Calculated properties

| formula | symmetry | system | functional | remark | result |
|---|---|---|---|---|---|
| BeCu3Se2Te2 | C2 | - | vdW-DF-cx | doubtful: it includes the strain energy of another functional's geometry | ΔH_f -0.1 eV/atom |
| Nb4AlB | P4/mcc | N_i (q = 0) defect, 24 atoms per supercell, pure elements as reference | LDA | doubtful: it includes the strain energy of another functional's geometry | ΔE_f -1.8 eV |
| Ti4Co5Ag | P4/mmm | (101) surface, film thickness 11.7 Å | r²SCAN | doubtful | E_surf 1.7 J/m^2 |
| PtCu2 | P-3m1 | (11-20) surface, 6.7 Å film | r²SCAN | - | workfunction 4.6 eV |